Q: What does ωB97M-V/SMD//B3LYP-D4 give for the attack of aqueous NH2O⁻ that breaks the Si–Si bond of the Si cluster model SiH3-SiH3 (3 further explicit waters, etchant at 1 mol/L) (remark: this method missed its lab check)?
A: The relative Gibbs energy of the pre-reactive complex (25 °C, separated reactants as zero) is 19.5 kJ/mol and the Gibbs free energy of the product complex relative to the separated reactants at 25 °C is -82.6 kJ/mol.